DFT results

## SiO2(101) surface (α-cristobalite) bearing 4.9 OH/nm² as single silanols, reaction O-W(NtBu)2(NMe2)* + O3 → O-W(NtBu)2(NMeCH2-OOOH)* (oxidant's insertion; following O-H* + W(NtBu)2(NMe2)2 → O-W(NtBu)2(NMe2)* + HNMe2; the grafted W is bonded to one O of the surface), 1.63 nm² cell
transition-state theory on rev-vdW-DF2//r²SCAN+rVV10 results
remark: not checked against measurements; a higher saddle may lie on the way; a lower path may exist; an electron probably moves on adsorption; one determinant describes ozone poorly; the surface has already gained unpaired spins
log10 of the rate constant of crossing the barrier in s⁻¹ (from the adsorbed state, 100 °C): 10.0
log10 of the rate constant of crossing the barrier in s⁻¹ (from the adsorbed state, 200 °C): 10.8
log10 of the rate constant of crossing the barrier in s⁻¹ (from the adsorbed state, 300 °C): 11.3
log10 of the rate constant of crossing the barrier in s⁻¹ (from the adsorbed state, 400 °C): 11.6